{"compound": "Ti4IrAg", "space_group": "P4/mmm", "method": "r²SCAN+SOC", "formation energy per atom [eV per atom]": -0.41}
{"compound": "Zr-Ga-In-Al compound ZrGaInAl", "space_group": "Pmmm, no. 47", "method": "DFT-LDA", "formation energy per atom [eV per atom]": -0.39}